α-cristobalite SiO2(101) surface with 4.9 single silanol groups per nm², band of the O-H stretch of OH bonded to Si (the higher in wavenumber of 2 such; one mode per cell) at the reacting site after the step Y-O-H* + HfCl4 → Y-O-HfCl3* + HCl (earlier: YCp3 binds at O-H and loses Cp as CpH, then H2O replaces the grafted group's Cp with OH, releasing CpH (twice)), cell covering 1.6 square nanometres by r2SCAN+rVV10 (remark: one OH had gained or lost an atom beforehand, which the equation doesn't show; the product may have lower forms) -> mean bond distance of the stretching bonds 0.959 Å, axial component of the bond's Cartesian interatomic force constant 50.7 eV/Å²